Computed values

With r²SCAN+rVV10, we obtain for InAg2BSe4 (I-4) a calculated density of 5.90 g/cm^3, an energy relative to competing phases of 29 meV/atom and an E_coh of 3.57 eV atom⁻¹.
With r²SCAN+rVV10, we obtain for Hg8CuAs8P7 (Cm) a bulk modulus K of 34 GPa.